Computed values

Cl diffusion along the coincidence interface of Mo(110) with Si-terminated 3C-SiC(111), matched at 6:5 surface cells, rotated by 19.5°, SiC strained by 2.3% and 0.2% / DFT (PBEsol) (remark: the same calculation in r2SCAN missed its lab check; an idealized interface; may depend on the cell's width) / activation energy for migration of the Cl–vacancy pair on Mo sites along [1$\bar{1}$2]: 3.15 eV